r2SCAN meta-GGA predicts that the (100) surface plane of Al2CO (aluminum monoxycarbide) (space group Pna2_1) has a surface formation energy of 1.90 J/m2.

r2SCAN meta-GGA gives the (100) surface of SrI2 (space group Pbca) a surface formation energy of 0.21 J/m2.

r2SCAN+rVV10 predicts that the (100) surface of Ca3InSbTe3 (space group Pm-3m) has a surface formation energy of 0.45 J/m2.

r2SCAN meta-GGA predicts that the La8Fe4Ti4SiAs3N12 (111) surface (space group P4mm) has a surface formation energy of 1.27 J/m2.